Calculated properties

| Crystal | Space group | Case | Theory | Remark | Result |
|---|---|---|---|---|---|
| 4H-SiC(11-20) with 14.9 F per nm² adsorbed onto the initially bare surface | - | removal of one surface atom as SiF3(g), 1.07 nm² cell | rev-vdW-DF2//r²SCAN+rVV10 | not checked against measurements; a rebuilt layer, which a real surface needn't reach; an upper bound | removal energy (at the easiest site found, with any ligands taken from the surface) 3.30 eV |
| adsorbed Ti monomer on Ta(110) stretched biaxially by 1.5% | - | - | r²SCAN+rVV10 | functionals disagree on its spin | distance to the nearest Ta atom (at the easiest hop's saddle) 2.61 Å; height above the clean surface's outermost atom (at the easiest hop's saddle) 2.06 Å; Bader charge (at the easiest hop's saddle) 0.53 e; magnitude of its Hirshfeld spin moment (at the easiest hop's saddle) 1.72 μB |
| sinoite (disilicon dinitride oxide) | - | B(Si)-Al(Si) associate, in its lowest form at each charge | DD-r²SCAN | the supercell may bias an open shell's anisotropy; not checked against measurements | lowest principal value of the elastic dipole (positive if it expands the crystal) (charge -1, Fermi level at the valence band top) -2.6 eV; middle principal value of the elastic dipole (positive if it expands the crystal) (charge -1, Fermi level at the valence band top) 1.0 eV; highest principal value of the elastic dipole (positive if it expands the crystal) (charge -1, Fermi level at the valence band top) 1.8 eV |
| nitrided SiO2 layer on the basal faces of 4H-SiC | - | C atom (bonded to 4 Si at 1.79 to 1.86 Å; 2.7 Å from the defect's centre; 1.6 Å into the 4H-SiC from the interface at the Si face (0001) of 4H-SiC) at interstitial H (charge 0; spin moment 1 μB; 1.1 Å into the amorphous SiO2 from the interface at the Si face (0001) of 4H-SiC) in a stack | PBEsol ΔSCF on HSE06 geometries | atoms' shifts narrowly missed their lab check; one small model of the interface | initial-state part of the C 1s shift (relative to the mean line inside the 4H-SiC without the defect) -0.78 eV; final-state (screening) part of the C 1s shift (relative to the mean line inside the 4H-SiC without the defect) 0.10 eV |
| amorphous carbon hydrogenated to 36 at.% H (model composition C96H54) | - | reaction C-C + HBr → C-Br + H-C of one molecule with one C-C bond, at one 1.58 Å bond picked for a low transition state, with the attacked C bonded to 4 C, and the leaving C to 1 H and 2 C at angles of 110° and 125° to the bond | transition-state theory on r²SCAN+rVV10 | not checked against measurements; the glass is a bond-switching model; may be several orders of magnitude too high; the molecule is no longer intact at the start; a higher saddle may lie on the way; no tunnelling or back reaction | log10 of the rate constant in s⁻¹ (once the molecule is beside the bond, 25 °C) -19.5 |
| oxidation of the Si–Ge bond in the SiGe cluster model Si(OH)3-Ge(GeH3)3 by HO2⁻ in water | - | 3 further explicit waters, etchant at 1 mol/L, multistep oxidation | ωB97M-V/C-PCM//B3LYP-D4 | this method missed its lab check; a structure keeps a stray imaginary mode; ωB97M-V's barriers for Ge and SiGe are far above those from measured etch rates | Gibbs energy barrier at 25 °C (largest rise from the reactants or any minimum reached first) 33.6 kJ/mol; log10 of the Eyring rate per bond in s⁻¹ (25 °C, 1 mol/L of etchant) 6.9 |
| gaseous RuO(SiHCl2)F3 | - | - | ωB97X-D3(BJ) | a species has a lower, rearranged form | dipole moment 3.64 D |
| decomposition of adsorbed Ni(CH3N(CH3)CH2CHN(CH3)CH3)Cl2 into adsorbed NiCl2 and adsorbed CH3N(CH3)CH2CHN(CH3)CH3 on the Al-terminated (100) surface of NiAl | - | - | harmonic transition-state theory on rev-vdW-DF2 | this method missed its lab check on barriers; the saddle has no imaginary mode on a rigid slab; an earlier saddle may be higher | log10 of the forward rate constant in s⁻¹ (200 °C) 10.6; log10 of the forward rate constant in s⁻¹ (300 °C) 11.1; log10 of the forward rate constant in s⁻¹ (400 °C) 11.4; log10 of the backward rate constant in s⁻¹ (300 °C, per site at unit coverages) 8.5 |
| Ga-Zn-O in the amorphous phase (Ga:Zn at. ratio 5:1) | - | O atom (bonded to 3 Ga; 3.28 Å from the defect) at interstitial H (charge -1; as a hydroxyl; nearest metals Zn at 2.5 Å, Ga at 2.5 Å, Ga at 2.5 Å, Ga at 2.6 Å and Ga at 2.8 Å) | HSE06 on r²SCAN geometries | such values missed their lab check; a learned potential made the glass; metals trap two of the electrons; includes a lasting rearrangement of the glass | quadrupole coupling C_Q of ¹⁷O 4.63 MHz |
| ordered ZnSe0.25S0.75 | P-43m | Au(i) defect, an ordered alloy | G₀W₀@r²SCAN + r²SCAN relaxation energies | a lower state may be missing; spin-orbit coupling matters here, and is left out; less sure for a partly filled d or f shell; the host's gap may be too narrow; not converged with the cell's size; not checked against measurements | transition level above valence band (+1/-1) 2.90 eV |
| substrate-free ZrO2 film 6 cation layers thick, cut parallel to the (001) plane of the monoclinic P21/c crystal | - | 2×1 cell, bare, doped with 1 Mg for Zr and 1 O vacancy per 54 Å² cell, dopants in the second cation layer | PBEsol on r²SCAN+rVV10 geometries | the same calculation in r2SCAN+rVV10 missed its lab check; the doped film is only metastable with the dopants in the middle | segregation energy from the film's middle (negative if favorable) -0.486 eV per Mg |
| the reaction N2* → 2 N* on Al/Ru-terminated RuAl(110) | - | - | r²SCAN+rVV10//rev-vdW-DF2 | not checked against measurements; the slab's lower magnetic state isn't used | reaction energy (each species adsorbed separately) -1.14 eV |
| Nb diffusion along the coincidence interface of Rh(111) with Ti-terminated TiN(111) | - | matched at 16:13 surface cells, rotated by 13.9°, TiN strained by -0.4% and -0.4% | DFT (r2SCAN) | this method missed its lab check; an idealized interface; metastable, as the host can rebuild around the defect | segregation energy from its most stable site in bulk Rh (negative if bound) 0.19 eV |
| B4 zinc oxide | - | Pd(Zn) defect, charge +2, spin 1, about C3v symmetry, nucleus: Zn with 4 O at 1.92 to 2.06 Å, 3.02 Å from the atom with the most spin, mean of 3 alike | r²SCAN on HSE06 geometries | the isotropic part lacks core polarization | isotropic ⁶⁷Zn hyperfine coupling a -3.21 MHz; axial ⁶⁷Zn hyperfine coupling b (A∥ = a + 2b) 0.05 MHz |
| oxygen vacancy near the interface of germanium (001) with SiO2 | - | 0.5 Å into the amorphous SiO2 from interface 1, total charge +1, reaction: Si-H-Ge → Si-Ge + H on a nearby anion | HSE06 + transition-state theory with a kT/h prefactor | one path at one site in one model; the products have a lower arrangement; not checked against measurements | log10 of the zero-point-corrected reverse rate per second (at 125 °C) -8.7; log10 of the zero-point-corrected reverse rate per second (at 400 °C) 0.4 |
| hydroxylated monoclinic ZrO2(-111) with 4.5×10¹⁴ cm⁻² bridging OH groups | - | reaction O-H* + SiH(NMe2)3 → O-SiH(NMe2)2* + HNMe2 (first ligand exchange), 1.33 nm² cell | RPBE//r²SCAN+rVV10 | r2SCAN+rVV10 missed its lab check on barriers | transition-state energy (relative to the separated reactants) 1.57 eV; reverse barrier (largest rise from a minimum to a saddle) 0.81 eV |